## gas-phase reaction Si2H6 + HF → SiH2(SiH3)F + H2
r2SCAN-D4//PBE0-D3(BJ) results
remark: not checked against measurements; the barrier from the reactants' complex may be much higher
enthalpy of activation at 298 K (one step, relative to separated reactants): 113.2 kJ/mol

## neutral Rb atom interacting with a neutral Au atom in vacuum, state: lowest found, energy reference: free atoms
scalar-relativistic MP2 results
remark: not checked against measurements
pair potential V(r) at r = 1.8 Å: 6.574 eV
pair potential V(r) at r = 2 Å: 1.696 eV
pair potential V(r) at r = 2.2 Å: -0.691 eV
pair potential V(r) at r = 2.4 Å: -1.912 eV

## hydrogen-passivated Si(100)-2×1 surface with a single H on every dimer atom, adsorbed product of the step Si-H* + SiH2(NEt2)2 → Si-SiH2(NEt2)* + HNEt2, adsorption density 0.85 nm⁻²
r2SCAN on r2SCAN+rVV10 geometries results
remark: the product may have lower forms
change in the vacuum energy level from the adsorbate-free to the adsorbate-covered surface: -0.33 eV

## Al3Ta (I4/mmm), 0.2 at.% excess Al, D022 structure
PBEsol + transition-state theory with r2SCAN vibrations results
remark: the same calculation in r2SCAN missed its lab check on diffusion in compounds; a lower path may exist
Ea of Ta net-transport diffusivity (not tracer) at 300 °C, ⊥ c: 4.19 eV
log10 D of Ta (D in cm²/s, net transport, not tracer) at 100 °C, perpendicular to the c axis: -58.1
log10 D of Ta (D in cm²/s, net transport, not tracer) at 300 °C, perpendicular to the c axis: -38.4
log10 D of Ta (D in cm²/s, net transport, not tracer) at 400 °C, perpendicular to the c axis: -32.9

## Zr₅Sn₃S (No. 193)
DFT (r2SCAN) results
unit-cell edge length a: 8.557 Å
cell parameter along the c axis: 5.992 Å

## gas-phase dissociative electron attachment e⁻ + GaMe2(CF3) → GaMe(CF3)⁻ + CH3
CCSD(T)//ωB97X-D3(BJ) results
remark: not checked against measurements
thermochemical threshold Eth(0 K): 1.36 eV

## bare Ru(0001), reaction Ru(cymene)(chd) → C16H21Ru* + H* (by C-H scission; Ru(cymene)(chd) = (1,3-cyclohexadiene)(p-cymene)ruthenium) at a full inhibitor layer of acetylacetone (enol) (bound by Hacac → C5H7O2* + ½ H2; 2.5 per nm²), 1.57 nm² cell
rev-vdW-DF2//r2SCAN+rVV10 results
remark: not checked against measurements; the inhibitors move aside, over an unknown barrier
transition-state energy relative to the separated reactants: 1.22 eV
transition-state energy relative to the adsorbed state: 2.12 eV
change in transition-state energy on inhibition, inhibited minus uninhibited, most favourable site on each surface: 3.05 eV

## fluorinated rutile-phase TiO₂(110) in a rearranged configuration with bridging and terminal fluorine, at an adsorbed HF loading of 7.0/nm², 1.15 nm² surface cell
RPBE//r2SCAN+rVV10 results
remark: a rebuilt layer, which a real surface needn't reach; sensitive to the slab's thickness
change in vacuum level on surface modification, aligned to the potential in the slab interior: -0.36 eV

## Nb (niobium metal) (No. 229), substitutional Li atom (Li_Nb)
PBEsol + defect scattering theory results
specific residual resistivity (dilute limit): 3.72 μΩ cm per at.%

## gaseous NiOCl⁻, triplet, anion of: chlorooxonickel
r2SCAN-D4//ωB97X-D3(BJ) results
remark: the singlet is spin-contaminated, so the true gap is probably about twice this
electronic energy of the singlet state with respect to the triplet state: 0.43 eV

## gaseous CrBr3⁻, quintet, anion of: chromium tribromide
ωB97X-D3(BJ) results
Cr Hirshfeld charge: 0.29 e
Hirshfeld charge per Br atom: -0.43 e
Cr Hirshfeld spin population: 3.78
Hirshfeld spin population ρ_spin of each Br: 0.07

## polar o-ZrO₂ with 6.25% of the cations replaced by Ti, (111) thin film under +1% epitaxial strain, equal biaxial, one Zr₃₀Ti₂O₆₄ SQS supercell, single-domain, Cartesian 1 along the longest lattice vector of the polar cell, 3 along +P with fluorite as the zero of polarization
r2SCAN+rVV10 results
remark: not checked against measurements
effective piezoelectric coefficient d33,f of a clamped film along the film normal: -1.97 pm/V

## gaseous cyclo[C(CH2CH3)CH2CH2CHCHCH], N₂ bath gas at 100 Pa, reactant at 10 Pa
unimolecular rate theory on r2SCAN-D4//PBE0-D3(BJ) results
remark: the same calculation in ωB97M-V missed its lab check on main-group rates; faster routes may be missing
upper-limit log10 k_tot (k_tot in s⁻¹), single-step unimolecular dissociation, all channels, 100 °C: -15.2
upper-limit log10 k_tot (k_tot in s⁻¹), single-step unimolecular dissociation, all channels, 200 °C: -7.9
upper-limit log10 k_tot (k_tot in s⁻¹), single-step unimolecular dissociation, all channels, 300 °C: -3.2
upper-limit log10 k_tot (k_tot in s⁻¹), single-step unimolecular dissociation, all channels, 400 °C: 0.1
temperature at which the upper bound on the total single-step unimolecular decomposition rate constant reaches 0.01 s⁻¹: 335 °C

## AlP (aluminium phosphide) (No. 216), substitutional Sb on the Al site at the (111) intrinsic stacking fault, defect charge of 0
r2SCAN (VASP) results
V_rel (far from the fault): 16.4 Å³

## bare TiN(100), reaction GaMe3 → C3H8Ga* + H* (by C-H scission, with the H going to the surface's N; GaMe3 = trimethylgallium), 1.16 nm² cell
rev-vdW-DF2//r2SCAN+rVV10 results
remark: r2SCAN+rVV10 missed its lab check on barriers
transition-state energy relative to the adsorbed state: 1.31 eV
transition-state energy relative to the separated reactants: 0.09 eV

## amorphous InGaZnO_x (In/Ga/Zn molar ratio 2/1/2), Zn atom (bonded to 4 O at 1.91 to 2.07 Å), no defects, quench #1
DFT (r2SCAN) results
remark: such values missed their lab check; a learned potential made the glass
nuclear quadrupole coupling constant C_Q of ⁶⁷Zn: 21.0 MHz
asymmetry ηQ of the quadrupole coupling tensor: 0.46